wurtzite AlN [P63mc], W on Al's site, charge 0, spin 3/2, about Cs symmetry, nucleus: N with 3 Al at 1.87 to 1.89 Å and 1 W at 2.00 Å, 2.0 Å from the atom with the most spin, mean of 2 alike / DD-PBE0 on HSE06 geometries (remark: the ground state is unsure) / isotropic hyperfine parameter A_iso of ¹⁴N: -0.40 MHz / ¹⁴N anisotropic hyperfine constant b (A∥ = a + 2b): 1.27 MHz / ¹⁴N nuclear quadrupole coupling constant: -0.57 MHz / local spin population from Voronoi analysis: 0.123 electrons